## rutile-phase TiO<sub>2</sub> with 1 substitutional Ge on the Ti sublattice per 8-formula-unit supercell, (110) film clamped to the lattice of SnO2, space group P1, the ideal rutile cell's axes a ≤ b, single domain at 0 K and fixed strain
r2SCAN+rVV10 with PBEsol's Born charges and ε∞ results
remark: this method missed its lab check; for one orientation of the dopants; the cell is polar, so this may be a frozen ferroelectric's response; undoped rutile TiO2 comes out much too soft
lowest eigenvalue of ε(0): 62.0
intermediate principal static relative permittivity: 70.5
largest principal static dielectric constant: 152

## rutile TiO<sub>2</sub>/GeO<sub>2</sub> (100) superlattice, P2/m, 3:1 cation planes per period, zero-stress geometry, ideal rutile frame, monodomain, fixed strain, 0 K
LDA results
remark: the same calculation in r2SCAN+rVV10 missed its lab check; undoped rutile TiO2 comes out much too soft
lowest eigenvalue of ε(0): 41.0
intermediate principal static relative permittivity: 63.6
largest principal static dielectric constant: 180

## Sn-doped anatase TiO<sub>2</sub> (1 Sn replacing Ti per 8 f.u.), (101) film at -2% biaxial strain, space group Cm, the ideal anatase cell's axes, single domain at 0 K and fixed strain
PBEsol results
remark: the same calculation in r2SCAN+rVV10 missed its lab check
lowest eigenvalue of ε(0): 22.0
intermediate principal static relative permittivity: 39.8
largest principal static dielectric constant: 68.0

## rutile TiO<sub>2</sub>/GeO<sub>2</sub> (100) superlattice, 1 and 1 cation planes in turn, stress-free, space group Cmmm, the ideal rutile cell's axes, single domain at 0 K and fixed strain
r2SCAN+rVV10 with PBEsol's Born charges and ε∞ results
remark: this method missed its lab check; undoped rutile TiO2 comes out much too soft
lowest eigenvalue of ε(0): 22.4
intermediate principal static relative permittivity: 35.3
largest principal static dielectric constant: 99.8

## rutile-phase TiO<sub>2</sub> doped substitutionally with 2 La in place of Ti and interstitially with 2 Li per 8 formula units, lowest arrangement found, stress-free, space group Ima2, the ideal rutile cell's axes a ≤ b, single domain at 0 K and fixed strain
PBEsol results
remark: the same calculation in r2SCAN+rVV10 missed its lab check; undoped rutile TiO2 comes out much too soft
lowest eigenvalue of ε(0): 21.6
intermediate principal static relative permittivity: 27.0
largest principal static dielectric constant: 40.9

## TiO<sub>2</sub> (anatase, 16 f.u.) with Ti partially replaced by 1 Al and 1 V, lowest-energy configuration in the search, zero-stress geometry, symmetry P1, a ≤ b along the parent anatase axes, single-domain crystal at constant strain, 0 K
LDA results
remark: the same calculation in r2SCAN+rVV10 missed its lab check; the cell is polar, so this may be a frozen ferroelectric's response
lowest eigenvalue of ε(0): 27.2
intermediate principal static relative permittivity: 45.5
largest principal static dielectric constant: 54.1

## perovskite SrHfO<sub>3</sub> with 1 Mg and 2 Ta both substituting for Hf per 8 formula units, lowest arrangement found, stress-free, space group P-1, pseudocubic axes a ≤ b ≤ c, single domain at 0 K and fixed strain
PBEsol results
remark: the same calculation in r2SCAN+rVV10 missed its lab check
lowest eigenvalue of ε(0): 29.7
intermediate principal static relative permittivity: 32.1
largest principal static dielectric constant: 39.5

## rutile TiO2, (111) film strained 50% of the way to the lattice of WO2, space group C2/c, the ideal rutile cell's axes a ≤ b, single domain at 0 K and fixed strain
LDA results
remark: the same calculation in r2SCAN+rVV10 missed its lab check; undoped rutile TiO2 comes out much too soft
lowest eigenvalue of ε(0): 91.8
intermediate principal static relative permittivity: 99.1
largest principal static dielectric constant: 246

## a (110) superlattice of rutile TiO2 and GeO2, 1 and 3 cation planes in turn, stress-free, space group Pmm2, the ideal rutile cell's axes a ≤ b, single domain at 0 K and fixed strain
LDA results
remark: the same calculation in r2SCAN+rVV10 missed its lab check; functionals disagree on whether it's polar; the cell is polar, so this may be a frozen ferroelectric's response; undoped rutile TiO2 comes out much too soft
lowest eigenvalue of ε(0): 18.8
intermediate principal static relative permittivity: 26.4
largest principal static dielectric constant: 151

## perovskite SrTiO3 with 2 Zr for Ti in 8 formula units, one quasi-random cell, stress-free, space group Cc, pseudocubic axes a ≤ b ≤ c, single domain at 0 K and fixed strain
PBEsol results
remark: the same calculation in r2SCAN+rVV10 missed its lab check; a very soft mode makes the permittivity uncertain along one axis; functionals disagree over twofold along one direction; the cell is polar, so this may be a frozen ferroelectric's response; omits the quantum motion that keeps real SrTiO3 non-polar
lowest eigenvalue of ε(0): 49.0
intermediate principal static relative permittivity: 111
largest principal static dielectric constant: 188

## rutile TiO2 with 2 Y for Ti and 1 O vacancy in 8 formula units, lowest arrangement found, (001) film at -2% biaxial strain, space group Imm2, the ideal rutile cell's axes a ≤ b, single domain at 0 K and fixed strain
PBEsol results
remark: the same calculation in r2SCAN+rVV10 missed its lab check; undoped rutile TiO2 comes out much too soft
lowest eigenvalue of ε(0): 14.3
intermediate principal static relative permittivity: 54.3
largest principal static dielectric constant: 57.7

## (La + Cl)-doped rutile TiO<sub>2</sub> (8-f.u. cell, 1 Ti replaced with La, 1 O replaced with Cl), Imm2 symmetry, lowest in energy of the configurations tested, zero-stress cell, axes as in ideal rutile (a ≤ b), single domain at constant strain and 0 K
r2SCAN+rVV10 with PBEsol's Born charges and ε∞ results
remark: this method missed its lab check; the cell is polar, so this may be a frozen ferroelectric's response; undoped rutile TiO2 comes out much too soft
lowest eigenvalue of ε(0): 16.2
intermediate principal static relative permittivity: 37.3
largest principal static dielectric constant: 86.1

## perovskite BaTiO<sub>3</sub> with 1 Al and 1 Ta both substituting for Ti per 8 formula units, T = 0 K, single domain, strain fixed at the zero-stress geometry, most favorable configuration found, SG Cm, pseudocubic a ≤ b ≤ c
r2SCAN+rVV10 with PBEsol's Born charges and ε∞ results
remark: this method missed its lab check; the cell is polar, so this may be a frozen ferroelectric's response
lowest eigenvalue of ε(0): 37.4
intermediate principal static relative permittivity: 67.1
largest principal static dielectric constant: 72.9

## Zr-doped anatase TiO<sub>2</sub> (5 Zr replacing Ti per 8 f.u.), single SQS, zero stress, space group P2, ideal anatase axes with a ≤ b, single domain at 0 K and constant strain
PBEsol results
remark: the same calculation in r2SCAN+rVV10 missed its lab check
lowest eigenvalue of ε(0): 19.0
intermediate principal static relative permittivity: 27.9
largest principal static dielectric constant: 29.1

## TiO<sub>2</sub> in the rutile structure with B on 2 of the Ti sites and 1 O site left vacant in 8 formula units, lowest-energy arrangement identified, unstressed, P1, a ≤ b in the ideal rutile setting, single-domain constant-strain response at 0 K
r2SCAN+rVV10 with PBEsol's Born charges and ε∞ results
remark: this method missed its lab check; the rutile cell is probably only metastable; the cell is polar, so this may be a frozen ferroelectric's response; undoped rutile TiO2 comes out much too soft
lowest eigenvalue of ε(0): 27.6
intermediate principal static relative permittivity: 30.6
largest principal static dielectric constant: 41.4

## Ruddlesden-Popper-type Sr<sub>3</sub>Zr<sub>2</sub>O<sub>7</sub>, stress-free, space group Cmc21, the ideal Ruddlesden-Popper cell's axes a ≤ b, single domain at 0 K and fixed strain
PBEsol results
remark: not checked against measurements
lowest eigenvalue of ε(0): 19.1
intermediate principal static relative permittivity: 29.0
largest principal static dielectric constant: 36.0

## perovskite compound SrTiO<sub>3</sub>, (111) film at +0.5% biaxial strain, space group Cc, pseudocubic axes a ≤ b ≤ c, single domain at 0 K and fixed strain
LDA results
remark: the same calculation in r2SCAN+rVV10 missed its lab check; a very soft mode makes the permittivity uncertain normal to the film; functionals disagree over twofold along one direction; functionals disagree on how polar it is; the cell is polar, so this may be a frozen ferroelectric's response; omits the quantum motion that keeps real SrTiO3 non-polar
lowest eigenvalue of ε(0): 630
intermediate principal static relative permittivity: 1090
largest principal static dielectric constant: 1220

## perovskite compound LaScO<sub>3</sub>, (111)-oriented single-domain P21/c film, misfit strain u<sub>m</sub> = 0%, pseudocubic axes ordered a ≤ b ≤ c, 0 K, fixed-strain boundary conditions
LDA results
remark: not checked against measurements; functionals give different space groups
lowest eigenvalue of ε(0): 28.8
intermediate principal static relative permittivity: 30.7
largest principal static dielectric constant: 31.5

## TiO<sub>2</sub> in the rutile structure with Lu on 2 of the Ti sites and 1 O site left vacant in 8 formula units, Imm2 symmetry, lowest in energy of the configurations tested, zero-stress cell, axes as in ideal rutile (a ≤ b), single domain at constant strain and 0 K
r2SCAN+rVV10 with PBEsol's Born charges and ε∞ results
remark: this method missed its lab check; undoped rutile TiO2 comes out much too soft
lowest eigenvalue of ε(0): 14.6
intermediate principal static relative permittivity: 38.4
largest principal static dielectric constant: 47.4

## Hf-alloyed SrTiO<sub>3</sub> perovskite with 1 Hf on the Ti sublattice per 4 formula units, (111) film at 0% biaxial strain, space group P1, pseudocubic axes a ≤ b ≤ c, single domain at 0 K and fixed strain
PBEsol results
remark: the same calculation in r2SCAN+rVV10 missed its lab check; for one orientation of the dopants; the cell is polar, so this may be a frozen ferroelectric's response; omits the quantum motion that keeps real SrTiO3 non-polar
lowest eigenvalue of ε(0): 51.6
intermediate principal static relative permittivity: 92.3
largest principal static dielectric constant: 117

## Zr-alloyed BaTiO<sub>3</sub> perovskite with 4 Zr on the Ti sublattice per 8 formula units, one quasi-random cell, stress-free, space group Cc, pseudocubic axes a ≤ b ≤ c, single domain at 0 K and fixed strain
r2SCAN+rVV10 with PBEsol's Born charges and ε∞ results
remark: this method missed its lab check; the cell is polar, so this may be a frozen ferroelectric's response
lowest eigenvalue of ε(0): 62.7
intermediate principal static relative permittivity: 71.6
largest principal static dielectric constant: 74.6

## Hf-alloyed CaTiO<sub>3</sub> perovskite with 7 Hf on the Ti sublattice per 8 formula units, single SQS realization, relaxed to zero stress then held at constant strain, P-1 symmetry, a ≤ b ≤ c in the pseudocubic frame, monodomain state at 0 K
PBEsol results
remark: the same calculation in r2SCAN+rVV10 missed its lab check; r2SCAN+rVV10 overestimates undoped CaTiO3's permittivity
lowest eigenvalue of ε(0): 37.9
intermediate principal static relative permittivity: 39.3
largest principal static dielectric constant: 59.8

## rutile TiO2 with 1 Al for Ti and 1 interstitial H in 8 formula units, lowest arrangement found, (110) film clamped to the lattice of MoO2, space group P1, the ideal rutile cell's axes a ≤ b, single domain at 0 K and fixed strain
PBEsol results
remark: the same calculation in r2SCAN+rVV10 missed its lab check; undoped rutile TiO2 comes out much too soft
lowest eigenvalue of ε(0): 33.3
intermediate principal static relative permittivity: 53.1
largest principal static dielectric constant: 78.6

## Ruddlesden-Popper Ca3Zr2O7, (001) film at +2% biaxial strain, space group Cmc21, the ideal Ruddlesden-Popper cell's axes a ≤ b, single domain at 0 K and fixed strain
r2SCAN+rVV10 with PBEsol's Born charges and ε∞ results
remark: not checked against measurements
lowest eigenvalue of ε(0): 19.7
intermediate principal static relative permittivity: 32.5
largest principal static dielectric constant: 33.4